subsurface F interstitial at the Si-terminated PtSi(011) surface, cell convention b < a < c, F, 1.3 nm⁻², most stable site with depth d ≤ 2.37 Å by rev-vdW-DF2 -> lowest of the three vibrational frequencies of F (host atoms fixed) 141 cm-1, second lowest of the three F normal-mode frequencies in a rigid host 251 cm-1, highest of the three F normal-mode frequencies in a rigid host 508 cm-1
Rh(111) with F at the transition state for inward diffusion, the most weakly bound atom of an adsorbed layer of 5.3 F atoms/nm² (3 per cell), with the others left on the surface, between its most stable site on the surface and that 2.15 to 4.3 Å deep by rev-vdW-DF2 -> lower transverse-mode frequency of fluorine in the rigid-lattice approximation 353 cm-1, frequency ν of the stiffer of the two F vibrations perpendicular to the diffusion path, host held fixed 453 cm-1
subsurface interstitial F under the Ni/Si-terminated NiSi(010) surface, axes b < a < c, the most weakly bound atom of an adsorbed layer of 10.4 F atoms/nm² (6 per cell), with the others left on the surface, most stable site up to 2.15 Å deep by rev-vdW-DF2 (remark: a whole plane shifted sideways, so it may depend on the slab's size; metastable, as a structure with a displaced host atom lies lower) -> lowest of the three vibrational frequencies of F (host atoms fixed) 194 cm-1, second lowest of the three F normal-mode frequencies in a rigid host 227 cm-1, highest of the three F normal-mode frequencies in a rigid host 479 cm-1
F occupying an interstitial site under the Si-terminated (10-11) surface of hex-MoSi2, 1.4 F atoms/nm², lowest-energy site 2.15–4.3 Å below the surface by rev-vdW-DF2 (remark: metastable, as a structure with a displaced host atom lies lower) -> lowest of the three vibrational frequencies of F (host atoms fixed) 288 cm-1, second lowest of the three F normal-mode frequencies in a rigid host 335 cm-1, highest of the three F normal-mode frequencies in a rigid host 476 cm-1
excess fluorine atom in a-W4N, 2.08, 2.10 and 2.24 Å from nearby tungsten atoms, at one cell's lowest-energy site by r²SCAN (remark: a most stable site has a host atom moved to another place, and a lower one may have been missed; a learned potential made the glass) -> lowest of the three F vibrational frequencies with host atoms fixed 184 cm-1, middle of the three F normal-mode frequencies in a rigid host 389 cm-1, highest of the three normal-mode frequencies of fluorine in a rigid host 473 cm-1
atomic F on the Mo(110) surface, the most weakly bound atom of an adsorbed layer of 10.7 F atoms/nm² (6 per cell), with the others left on the surface, most stable site by rev-vdW-DF2 -> lowest of the three vibrational frequencies of F (host atoms fixed) 165 cm-1, second lowest of the three F normal-mode frequencies in a rigid host 254 cm-1, highest of the three F normal-mode frequencies in a rigid host 399 cm-1